First-principles data

r2SCAN run on Ba2WMoO6 (Fm-3m), no spin finished: shear modulus = 92 GPa, E-modulus = 238 GPa
r2SCAN run on Hf2BSe MAX phase finished: shear modulus = 108.8 GPa, E-modulus = 261 GPa
r²SCAN+U run on CsFe(SO4)2 (P-3, trigonal) finished: shear modulus = 23 GPa, E-modulus = 54 GPa
PBE run on fcc chromium dihydride finished: shear modulus = 89 GPa, E-modulus = 223 GPa
r²SCAN+U run on VSiO(PO4)2 (P4/ncc, tetragonal) finished: shear modulus = 48.1 GPa, E-modulus = 100 GPa
r2SCAN run on Li2TaNbO4 (P-6m2, hexagonal) finished: shear modulus = 115 GPa, E-modulus = 281 GPa
PBE run on m-lithium zirconate finished: shear modulus = 52 GPa, E-modulus = 133 GPa
r2SCAN run on Na2ZnH4 (P-421c, tetragonal) finished: shear modulus = 9 GPa, E-modulus = 24 GPa
PBE run on TaReB (Pmma, orthorhombic) finished: shear modulus = 187 GPa, E-modulus = 467 GPa
r2SCAN run on Zr3TaC2N2 (R-3m) finished: shear modulus = 181.8 GPa, E-modulus = 446 GPa
r2SCAN run on Ta2As (Pnma) finished: shear modulus = 67 GPa, E-modulus = 182 GPa
r²SCAN+rVV10 run on CrVO4-type titanium(III) phosphate (Cmcm, orthorhombic) finished: shear modulus = 65 GPa, E-modulus = 162 GPa